At the r2SCAN level, CaFePC (P4/nmm) shows a unit-cell parameter a of 3.649 Å, a lattice constant c of 8.768 Å, a crystal density of 3.951 g cm⁻³, a mean nearest-neighbor separation of 2.054 Å and a ⟨d_NN⟩ for C of 1.675 Å.
At the r2SCAN level, Mg substituting for Ta (6-fold site) in Ta4AlC3 (P63/mmc) (12.5% Mg) shows a unit-cell parameter a of 3.132 Å, a lattice constant c of 24.25 Å, an average of the 6 shortest interatomic distances from the doping site of 2.326 Å and a ΔV/V (per-atom volumes) of 0.833 %.